First-principles data

Formula; Space group; Case; Functional; Remark; Result
MgZn5S3Te3; P3m1; -; DFT (r2SCAN); -; "cell length a 4.093 Å; cell parameter along the c axis 20.34 Å"
ilmenite-type ZnSiO3; #148; Sb replacing Si (Sb(Si)), 1/8 substitution; hybrid DFT (HSE06); -; "cell length a 4.840 Å; cell parameter along the c axis 13.86 Å; ⟨dNN⟩ (dopant site, 6-fold coordination) 2.073 Å; relative change in volume per atom 4.460 %"
Hf4TaSe10; #164; Cl replacing Se (Cl(Se)) (site 1 of 5), 1/40 substitution; optB88-vdW; doubtful: it includes the strain energy of another functional's geometry; substitution energy -0.56 eV
Nb4GeC2Sb; #187; (11-20) surface plane, film thickness 6.5 Å; DFT (r2SCAN); doubtful; DOS near EF (about ±0.2 eV) 0.517 states/eV per atom
ScAl5N6; #157; (10-10) surface plane, film thickness 14.3 Å; HISS; -; calculated electronic band gap 4.98 eV
HfZrO4; #109; -; vdW-DF-C09; -; "calculated max. energy gap near EF 4.167 eV; calculated gap between the highest occupied and lowest unoccupied levels 4.167 eV"
BaSrSn3O8; #8; -; DFT (r2SCAN); -; formation enthalpy -2.33 eV per atom
Ta4Nb; #87; (001) surface plane, film thickness 11.5 Å; r2SCAN+SOC; -; vacuum work function 3.71 eV
Mo3Cr; P4/mmm; W substituting for Mo (14-fold site), 1 in 24; DFT (PBEsol); -; substitution energy -0.02 eV
SrPdAl3; -; (100) film, ≈13 Å thick, Al → Mg substitution at the outermost Al sites; HISS; -; vacuum work function 3.51 eV
Y2CrMnO6; #14; -; PBEsol+DMFT; not the ground state; "max. long-lived d moment (PM state) 3.843 μB; largest equal-time local magnetic moment of any d shell 3.925 μB"
Al2GaB3N6; #157; -; DFT (r2SCAN); -; "cell length a 4.961 Å; cell parameter along the c axis 4.701 Å; ρ_calc 3.980 g cm⁻³; average nearest-neighbor distance 1.646 Å; shortest interatomic distance 1.513 Å"
TaW2SnS8; -; Cl replacing S (Cl(S)) (next to 3 W) in a sheet, 1/32 substitution; hybrid DFT (HSE06); doubtful; vacuum work function 6.07 eV
LaCu7O12; #204; neutral Cu vacancy defect (v(Cu)) (6-fold site), 40-atom host supercell; DFT (LDA); -; DOS near EF (about ±0.4 eV) 0.604 states/eV per atom
HfPd2Cu; P4/mmm; neutral Pd vacancy, 32-atom cell, from the pure elements; DFT (r2SCAN); -; defect formation enthalpy ΔHf 2.46 eV
L21 TiFe2Al; -; neutral Al vacancy defect (v(Al)), 32-atom supercell, referenced to the pure elements; DFT (PBEsol); -; defect formation enthalpy ΔHf 4.82 eV